Calculated properties

Calculations on an oxygen-on-arsenic antisite in Sr$_{4}$As$_{2}$O [No. 139] with r2SCAN+rVV10 with HSE06 band edges yield a zero-phonon line (ZPL) for hole capture at q = 0 of 1.34 eV, a relaxation energy E$_{rel}$ (hole capture, initial charge 0) of 0.64 eV, a peak emission energy E$_{em}$ for hole capture at charge 0 (if radiative) of 0.70 eV and an emission linewidth at room temperature for hole capture by the 0 charge state of 0.44 eV.

Calculations on selenium incorporated on the arsenic sublattice in Ca$_{5}$Ga$_{2}$As$_{6}$ [No. 55] (Wyckoff position 4h (0.16, 0.1, 0.5)) with r2SCAN with HSE06 band edges yield a zero-phonon line (ZPL) for hole capture at q = 0 of 0.52 eV, a relaxation energy E$_{rel}$ (hole capture, initial charge 0) of 0.41 eV, an average phonon energy for hole capture in charge state 0 of 20 meV, a lower limit on the Huang–Rhys factor for hole capture by a center of charge 0 of 20.8 and a classical energy barrier for hole capture by multiphonon emission at charge 0 of 0.01 eV.